According to r²SCAN+rVV10, a rearranged form of bare monoclinic ZrO2(001), after adsorbing 8.4 HF per nm² (1.07 nm² cell) (remark: a rebuilt layer, which a real surface needn't reach) has a vacuum level shift relative to the unmodified surface, referenced to the electrostatic potential deep in the slab of -0.31 eV.
According to RPBE//r²SCAN+rVV10, 4H-SiC(0001), with one H on each top Si atom, after replacing 6.1 H per nm² by I (0.98 nm² cell) (remark: on the hexagonally stacked one of this polytype's two terraces; r2SCAN+rVV10 missed its lab check on level shifts) has a vacuum level shift relative to the unmodified surface, referenced to the electrostatic potential deep in the slab of 0.18 eV.
According to r²SCAN+rVV10, initially clean Si(100)-p(2×2) with buckled dimers after adsorption of 1.7 N atoms per nm² (surface unit cell of 1.18 nm²) (remark: a rebuilt layer, which a real surface needn't reach; this method missed its lab check on level shifts) has a vacuum level shift relative to the unmodified surface, referenced to the electrostatic potential deep in the slab of -0.10 eV.
According to rev-vdW-DF2//r²SCAN+rVV10, α-cristobalite SiO2(101) in reconstructed form, with surface NH2, after adsorption of 4.9 HF per nm² (surface unit cell of 1.63 nm²) (remark: the surface is metastable, as it has a lower form) has a vacuum level shift relative to the unmodified surface, referenced to the electrostatic potential deep in the slab of -0.04 eV.
At the rev-vdW-DF2//r²SCAN+rVV10 level, diamond(100)-(2×1), with one H on each dimer atom, after replacing 4.0 H per nm² by F (1.01 nm² cell) (remark: r2SCAN+rVV10 missed its lab check on level shifts) shows a vacuum level shift relative to the unmodified surface, referenced to the electrostatic potential deep in the slab of 1.17 eV.
According to RPBE//r²SCAN+rVV10, hydroxylated α-Al2O3(0001), with 15.3 bridging OH per nm², after replacing 10.2 OH per nm² by Br (1.37 nm² cell) (remark: a rebuilt layer, which a real surface needn't reach) has a vacuum level shift relative to the unmodified surface, referenced to the electrostatic potential deep in the slab of 2.93 eV.
According to RPBE//r²SCAN+rVV10, β-Si3N4(10-10) after N → 3 Br substitution at 3.0 sites/nm² on the clean surface (surface unit cell of 1.32 nm²) (remark: a rebuilt layer, which a real surface needn't reach; this coverage is unstable against its neighbours, or a lower structure was missed) has a vacuum level shift relative to the unmodified surface, referenced to the electrostatic potential deep in the slab of -0.19 eV.
According to r²SCAN+rVV10, H/Si0.5Ge0.5(100)-p(2×2) (buckled dimers) at 13.1 H nm⁻², from the clean surface (surface unit cell of 1.23 nm²) (remark: a rebuilt layer, which a real surface needn't reach; one random arrangement of the alloy; this method missed its lab check on level shifts) has a vacuum level shift relative to the unmodified surface, referenced to the electrostatic potential deep in the slab of -0.31 eV.
At the r²SCAN+rVV10 level, initially bare rutile GeO2(110), after replacing 5.6 O per nm² by S (surface unit cell of 1.07 nm²) (remark: a rebuilt layer, which a real surface needn't reach; sensitive to the slab's thickness) shows a vacuum level shift relative to the unmodified surface, referenced to the electrostatic potential deep in the slab of -0.18 eV.
According to r²SCAN+rVV10, the clean (110) surface of InP following HCl adsorption to a coverage of 8.2 molecules/nm² (surface unit cell of 1.47 nm²) (remark: a rebuilt layer, which a real surface needn't reach; this method missed its lab check on level shifts) has a vacuum level shift relative to the unmodified surface, referenced to the electrostatic potential deep in the slab of 0.16 eV.
At the RPBE//r²SCAN+rVV10 level, F-substituted GaN(0001) (1.0 N per nm² → 3 F each, F/Ga_top = 3/4) (surface unit cell of 1.05 nm²) (remark: a rebuilt layer, which a real surface needn't reach; the polar slab has an unscreened field) shows a vacuum level shift relative to the unmodified surface, referenced to the electrostatic potential deep in the slab of -0.45 eV.